Co₂PtAl₃ in P4/mmm; r2SCAN-L; density of states within about 0.4 eV of the Fermi energy: 0.397 states/eV per atom
ordered Ti₃Ta₀.₅Nb₀.₅ in P2₁/m, superlattice period 2 + 2; r²SCAN; density of states within about 0.4 eV of the Fermi energy: 1.229 states/eV per atom
Zr₆CN₂ in P3̄1m; HISS; density of states within about 0.4 eV of the Fermi energy: 0.564 states/eV per atom
cobalt digermanide (CoGe₂) in I4/mcm; LDA; density of states within about 0.4 eV of the Fermi energy: 0.467 states/eV per atom
LaCoCuSi₂ in P4/nmm; OFR2; density of states within about 0.4 eV of the Fermi energy: 0.650 states/eV per atom
L12 TaRh3 in Pm-3m; HSE06; density of states within about 0.4 eV of the Fermi energy: 0.364 states/eV per atom
CoSiGe in P4/mbm, 1 + 1 superlattice; LDA; density of states within about 0.4 eV of the Fermi energy: 0.404 states/eV per atom
Pt₃PdCoNiSi₃Ge₃ in Pm, superlattice period 1 + 1; OFR2; density of states within about 0.4 eV of the Fermi energy: 0.187 states/eV per atom
VAu₂ in Immm; rMS-RPBEl; density of states within about 0.4 eV of the Fermi energy: 0.648 states/eV per atom; spin polarization near the Fermi level: 56.05 %; highest spin magnetic moment among all atomic sites: 1.885 μ_B
WRh2Ni in Amm2; r2SCAN-L (remark: doubtful: the average over energy may be far from the value at the Fermi level itself, and can even change the other way); density of states within about 0.4 eV of the Fermi energy: 0.733 states/eV per atom
ordered Zr₀.₅Ti₀.₅Te₂ in P2/m; rev-vdW-DF2; density of states within about 0.4 eV of the Fermi energy: 0.468 states/eV per atom
Y₂Ag₂SiGe in P3̄m1, superlattice period 2 + 2; LDA (remark: doubtful: the k-mesh, or the interpolation on it, may be too coarse); density of states within about 0.4 eV of the Fermi energy: 0.381 states/eV per atom
HfTiI₅Br in Cm, superlattice period 1 + 1; TM; density of states within about 0.4 eV of the Fermi energy: 0.372 states/eV per atom
Ni₂GaSnAl in P2/m, superlattice period 1 + 1; r2SCAN-L; density of states within about 0.4 eV of the Fermi energy: 0.254 states/eV per atom
TaNi₃Ga₂ in P4/mmm; PBEsol; density of states within about 0.4 eV of the Fermi energy: 0.681 states/eV per atom
MoPt₃ in Pm3̄m; SCAN+rVV10; density of states within about 0.4 eV of the Fermi energy: 0.784 states/eV per atom; spin polarization near the Fermi level: 45.11 %; highest spin magnetic moment among all atomic sites: 1.629 μ_B
HfIrNiSi₃ in R3m; PBEsol; density of states within about 0.4 eV of the Fermi energy: 0.305 states/eV per atom
dinickel boride (Ni₂B) in I4/mcm; r2SCAN-L; density of states within about 0.4 eV of the Fermi energy: 0.653 states/eV per atom
MnCu in Pmma, superlattice period 2 + 2; r²SCAN; density of states within about 0.4 eV of the Fermi energy: 0.877 states/eV per atom
Mo₄AlRuN₂ in P6̄m2, superlattice period 1 + 1; SCAN; density of states within about 0.4 eV of the Fermi energy: 0.644 states/eV per atom
TaNbAu8Ag2 in P4/mmm, 1 + 1 superlattice; HSE06; density of states within about 0.4 eV of the Fermi energy: 0.374 states/eV per atom
TiRhCu₂Ni₂ in Imm2, superlattice period 1 + 1; optB88-vdW (remark: doubtful: the average over energy may be far from the value at the Fermi level itself, and can even change the other way); density of states within about 0.4 eV of the Fermi energy: 0.961 states/eV per atom
Mg₂PdCu₃ in R3̄m; HSE06; density of states within about 0.4 eV of the Fermi energy: 0.236 states/eV per atom
Ca₂LuGeN in P4/mmm; BLYP; density of states within about 0.4 eV of the Fermi energy: 0.091 states/eV per atom
TiNbIr₂SiGe in P6̄m2, superlattice period 2 + 2; PBEsol (remark: doubtful: the cell's symmetry or starting geometry may have kept it from a lower structure); density of states within about 0.4 eV of the Fermi energy: 0.521 states/eV per atom
2H-metallic silver; r2SCAN-L; density of states within about 0.4 eV of the Fermi energy: 0.276 states/eV per atom
Al3BiTe2 in I4/mmm; BEEF-vdW; density of states within about 0.4 eV of the Fermi energy: 0.341 states/eV per atom
Mo3W3Si2 in R32, 1 + 1 superlattice; r²SCAN; density of states within about 0.4 eV of the Fermi energy: 0.434 states/eV per atom
Nb₅V₅Pd₂ in Pmmm, superlattice period 1 + 1; SCAN; density of states within about 0.4 eV of the Fermi energy: 1.117 states/eV per atom
dichromium boride (Cr₂B) in I4/mcm; PBEsol; density of states within about 0.4 eV of the Fermi energy: 0.821 states/eV per atom
Mn2FeIr2CoGa2 in P-4m2; r²SCAN (remark: doubtful: the cell's symmetry or starting geometry may have kept it from a lower structure); density of states within about 0.4 eV of the Fermi energy: 0.564 states/eV per atom; spin polarization near the Fermi level: -6.94 %
CaNiSnGe₂ in I4mm; r²SCAN; density of states within about 0.4 eV of the Fermi energy: 0.333 states/eV per atom